Calculated properties

formula	symmetry	case	method	remark	shortest Zn-Se bond (at the Se core) [Å]	longest Zn-Se bond (at the Se core) [Å]
ZnSe (zinc selenide)	F-43m	Shockley partial with its Burgers vector at 90° to the dislocation line, 1/6⟨112⟩(111) slip system, line along ⟨110⟩, most stable core structure found, dipole array with a core–core distance of 19 Å	DFT (r2SCAN)	not checked against measurements	2.36	2.59